Zr2Si2TeSe (P4mm), -2% biaxial strain in the (110) plane | r2SCAN meta-GGA | near-Fermi-level density of states (DOS, window half-width ≈ 0.2 eV) 0.118 states/eV per atom | elastic strain energy 8.836 meV per atom | mean biaxial stress (tension positive) -3.652 GPa
SeTe₅Zn₆ (Pmm2) | DFT (PBEsol) (remark: without LO-TO splitting) | maximum zone-center phonon frequency (no LO-TO splitting) 213 cm^-1